compound  case  theory  remark  reaction energy of the ligand's uptake [eV]
SnF$_4$ surface with (001) orientation  reaction Sn(NMe3)* + NMe3(g) → Sn(NMe3)2* at a top Sn atom (originally bonded to 6 F), 1.65 nm² slab cell  RPBE//r2SCAN+rVV10  not checked against measurements; a state may be metastable  0.01
GaF3(01-12) at its fivefold site  reaction Ga(dmae)* + F* + Hdmae(g) → Ga(dmae)2* + HF(g) (dmae = 2-dimethylaminoethoxide) at a top Ga atom (originally bonded to 5 F), 2.01 nm² cell  r2SCAN+rVV10  not checked against measurements; a state may be metastable  -1.08
fluorinated monoclinic HfO2(-111), with 18.3 F per nm²  reaction Hf(tfac)2* + F* + Htfac(g) → Hf(tfac)3* + HF(g) (tfac = trifluoroacetylacetonate) at a top Hf atom (originally bonded to 6 F; already out on the surface, 6.3 Å from its lattice site), in a rebuilt form of the surface, 1.31 nm² cell  rev-vdW-DF2//r2SCAN+rVV10  not checked against measurements; a state may be metastable; crowded by its periodic images; the surface has many rebuilt forms, and lower ones may exist; the surface is metastable, as it has a lower form  0.66
NiCl$_2$(10-14) with a single extra NiCl$_2$ formula unit  reaction Ni* + Cl* + H(Me2amd)(g) → Ni(Me2amd)* + HCl(g) (Me2amd = N,N'-dimethylacetamidinate) at the added Ni atom (originally bonded to 4 Cl), 1.44 nm² slab cell  RPBE//r2SCAN+rVV10  not checked against measurements; its electronic state is in doubt  0.12
fluorinated bixbyite Y$_2$O$_3$(111) with 3.1 F/nm²  reaction Y(OCH3)2* + F* + CH3OH(g) → Y(OCH3)3* + HF(g) at a top Y atom (originally bonded to 3 O and 3 F), 1.94 nm² slab cell  RPBE//r2SCAN+rVV10  not checked against measurements  0.82
(0001) surface of fluorinated α-Al$_2$O$_3$, 10.2 F atoms/nm²  reaction Al(acnac)2* + F* + Hacnac(g) → Al(acnac)3* + HF(g) (acnac = 4-iminopent-2-en-2-olate) at a top Al atom (originally bonded to 3 F and 3 O), reconstructed surface, 1.37 nm² cell  r2SCAN+rVV10  not checked against measurements; a state may be metastable; crowded by its periodic images; the surface has many rebuilt forms, and lower ones may exist  0.15
anatase TiO$_2$(101) after fluorination to 10.3 F nm⁻²  reaction TiI* + F* + HI(g) → TiI2* + HF(g) at a top Ti atom (originally bonded to 4 O and 2 F), 1.16 nm² slab cell  rev-vdW-DF2//r2SCAN+rVV10  not checked against measurements; a state may be metastable  0.65
glassy HfOF$_2$  reaction HfI* + F* + HI(g) → HfI2* + HF(g) at a top Hf atom (originally bonded to 6 F), 1.39 nm² slab cell  r2SCAN+rVV10  not checked against measurements; a state may be metastable; one site of one small amorphous model  0.41